Computed values

| Formula | Space group | Theory | Result |
|---|---|---|---|
| rhombohedral Y₂Pt₆CuB | R3̄m | r2SCAN meta-GGA | colour CIELAB (L*) 81; colour CIELAB (a*) -4; colour CIELAB (b*) 5; colour CIELAB (C*) 6 |
| rhombohedral MgPt₂In₄ | R3̄m | r2SCAN meta-GGA | states at Fermi level with spin-orbit coupling 0.39 per eV per atom |